DFT results

* intermetallic Nb₆Cr (C2/m): r2SCAN shortest Nb–neighbor distance in the first coordination shell 2.691 Å, largest Nb–ligand distance in the first coordination shell 3.384 Å
* m-LaNbO₄: r2SCAN shortest Nb–neighbor distance in the first coordination shell 1.851 Å, largest Nb–ligand distance in the first coordination shell 1.908 Å
* Nb2 Pd1 S4 Se2 (C2/m): r2SCAN+D3(BJ) shortest Nb–neighbor distance in the first coordination shell 2.475 Å, largest Nb–ligand distance in the first coordination shell 2.622 Å
* intermetallic TaNbV₃ (Cm): r2SCAN shortest Nb–neighbor distance in the first coordination shell 2.656 Å, largest Nb–ligand distance in the first coordination shell 3.246 Å
* LiLa₂NbO₆ (lithium lanthanum niobium oxide) (P2₁/c): r2SCAN shortest Nb–neighbor distance in the first coordination shell 1.984 Å, largest Nb–ligand distance in the first coordination shell 1.997 Å
* Zr2HfNbSe8 (C2/m): r2SCAN+rVV10 shortest Nb–neighbor distance in the first coordination shell 2.623 Å, largest Nb–ligand distance in the first coordination shell 2.623 Å